Crystal  Case  Theory  Remark  Shortest F–Ru interatomic distance [angstrom]  net atomic charge of the F solute from Bader analysis [e]  Δδ$_n$ (normal expansion, relative to clean GB) [angstrom]
F solute at the (11$\bar{2}$1)[1$\bar{1}$00] STGB in hcp Ru  substitutional solute on the Ru site, 2.39 atoms nm⁻²  r2SCAN  the solute changed the boundary's structure  2.23  -0.71  -0.05